Computed values

Task: estimate the r2SCAN result for N substituting for O (site 4 of 4) in CuGaW2O8 in P2 (1 in 16).
Answer: calculated widest gap near the Fermi level 0.812 eV and calculated gap between filled and empty levels 0.000 eV